| Crystal | Space group | Case | Functional | Remark | Result |
|---|---|---|---|---|---|
| Ru (0001), bare | - | reaction RuO4 → RuO3* + O* at a full inhibitor layer of ethanethiol (bound by EtSH → C2H5S* + ½ H2; 6.3 per nm²), less one molecule per cell,, 1.57 nm² cell | r2SCAN+rVV10 | not checked against measurements; the inhibitors move aside, over an unknown barrier | E(adsorbed products) − E(separated reactants) -4.11 eV |
| the gas-phase dissociative ionization e⁻ + GeMe2(iPr) → GeMe2 + iPr⁺ + 2 e⁻ | - | - | B2GP-PLYP-D3(BJ)//ωB97X-D3(BJ) | not checked against measurements; a structure keeps a stray imaginary mode | minimum energy thermochemically required for the reaction at 0 K 9.13 eV |
| Σ3(774)/(558)[1-10] asymmetric tilt boundary of body-centered cubic niobium | - | - | RPBE | not checked against measurements; the work of separation may be too high; may not be converged; may depend on the cell's size | work of separation into two free surfaces 3.25 J/m2 |
| splitting of a free SnO(OH) molecule into neutral Sn(OH) and O fragments | - | - | CCSD(T)//ωB97X-D3(BJ) | not checked against measurements | bond cleavage energy at 0 K 3.50 eV |
| monoclinic HfO2 | P21/c | Au_{Hf} center, net spin 0 μB at charge -3 and 1 μB at charge -4 | DD-r2SCAN | it has rearranged away from the named sites; one charge is never the lowest (negative U); from an extrapolated curve; such barriers missed their lab check, and real ones can be far lower | Marcus barrier height for electron trapping at the defect with charge -3 0.17 eV |
| gas-phase reaction MoCp(CO)2(NO) → MoCp(CO)2 + NO | - | - | ωB97M(2)//PBE0-D3(BJ) | not checked against measurements; a ground state's spin is unsure | bond dissociation enthalpy at 298 K 359.4 kJ mol⁻¹ |
| zircon-type HfSiO4 | - | V_{O}-H_{i}, charge -2, spin 1/2, about C1 symmetry, nucleus: Si with 3 O at 1.70 to 1.72 Å, 2.7 Å from the atom with the most spin | HSE06 | the isotropic part lacks core polarization | ²⁹Si A-tensor principal component of least magnitude 37.9 MHz; median-magnitude eigenvalue of A(²⁹Si) 55.6 MHz; ²⁹Si HF tensor principal value A_ii (largest in magnitude) 60.4 MHz |
| aqueous [SbF(OH)2(H2O)] complex | - | seesaw, singlet | B3LYP-D4/C-PCM with no outer waters | - | maximum harmonic vibrational wavenumber 3826 cm-1 |